DFT results

Compound  Symmetry  System  Theory  Remark  Result
monoclinic hafnium oxide  -  K interstitial, at the global minimum of its migration energy profile  DFT-r2SCAN  a rival form or path lies close; not checked against measurements  lowest principal elastic dipole moment at charge +1 and EF = Ev (positive sign: defect expands the lattice) 10.6 eV; middle eigenvalue of the elastic dipole tensor, charge state +1, EF at the valence band maximum (positive for lattice expansion) 21.5 eV; largest principal value of the elastic dipole tensor in charge state +1 with the Fermi level at the VBM (positive for lattice expansion) 22.1 eV
zircon-type hafnium silicate  -  B on the Si site, ground-state configuration in each charge state  DD-r2SCAN  the supercell may bias an open shell's anisotropy; not checked against measurements  minimum principal component of the elastic dipole tensor for q = 0 (positive = expansive) -13.7 eV; intermediate eigenvalue of the elastic dipole tensor in charge state 0 (positive for lattice expansion) -10.2 eV; largest principal value of the elastic dipole tensor in charge state 0 (positive for lattice expansion) -2.7 eV
alpha-quartz germanium dioxide  P3121, #152  H–vacancy defect pair (H_i–V_Ge), ground-state configuration in each charge state  DFT-r2SCAN  the supercell may bias an open shell's anisotropy; not checked against measurements  minimum principal component of the elastic dipole tensor for q = 0 (positive = expansive) -9.7 eV; intermediate eigenvalue of the elastic dipole tensor in charge state 0 (positive for lattice expansion) -2.5 eV; largest principal value of the elastic dipole tensor in charge state 0 (positive for lattice expansion) 5.4 eV
wurtzite zinc oxide  P63mc, #186  N interstitial, at the global minimum of its migration energy profile  DFT-r2SCAN  a rival form or path lies close; the supercell may bias an open shell's anisotropy; not checked against measurements  lowest principal elastic dipole moment at charge +1 and EF = Ev (positive sign: defect expands the lattice) 12.6 eV; middle eigenvalue of the elastic dipole tensor, charge state +1, EF at the valence band maximum (positive for lattice expansion) 13.0 eV; largest principal value of the elastic dipole tensor in charge state +1 with the Fermi level at the VBM (positive for lattice expansion) 15.7 eV
InGaZnO4 (IGZO)  P2/m, #10  Ca interstitial, ordered-cation model, at the energy minimum of the migration pathway  DFT-HSE06  a rival form or path lies close; not checked against measurements  lowest principal elastic dipole moment at charge +2 and EF = Ev (positive sign: defect expands the lattice) 14.9 eV; middle eigenvalue of the elastic dipole tensor, charge state +2, EF at the valence band maximum (positive for lattice expansion) 26.3 eV; largest principal value of the elastic dipole tensor in charge state +2 with the Fermi level at the VBM (positive for lattice expansion) 41.6 eV
4H-silicon carbide  -  vacancy–Sb defect pair (V_Si–Sb_Si), at the global minimum of its migration energy profile  DFT-r2SCAN  a rival form or path lies close; the supercell may bias an open shell's anisotropy; not checked against measurements  lowest principal elastic dipole moment at charge +1 and EF = Ev (positive sign: defect expands the lattice) -17.4 eV; middle eigenvalue of the elastic dipole tensor, charge state +1, EF at the valence band maximum (positive for lattice expansion) 0.0 eV; largest principal value of the elastic dipole tensor in charge state +1 with the Fermi level at the VBM (positive for lattice expansion) 12.6 eV
diamond-cubic germanium  -  O interstitial, ground-state configuration in each charge state  DFT-HSE06  -  minimum principal component of the elastic dipole tensor for q = 0 (positive = expansive) 2.5 eV; intermediate eigenvalue of the elastic dipole tensor in charge state 0 (positive for lattice expansion) 2.6 eV; largest principal value of the elastic dipole tensor in charge state 0 (positive for lattice expansion) 13.8 eV
rhombohedral LaAlO3  R-3c  N on O's site, in its lowest form at each charge  DD-r2SCAN  rough, as the host's stress is far from linear; not checked against measurements  lowest principal elastic dipole moment at charge -1 and EF = Ev (positive sign: defect expands the lattice) 1.8 eV; middle eigenvalue of the elastic dipole tensor, charge state -1, EF at the valence band maximum (positive for lattice expansion) 2.7 eV; largest principal value of the elastic dipole tensor in charge state -1 with the Fermi level at the VBM (positive for lattice expansion) 7.3 eV